Simulation summary

## HfN in P6₃/mmc, no. 194, -2% (0001) biaxial strain
PBEsol results
remark: doubtful
⟨vF⟩: 5.192 10⁵ m/s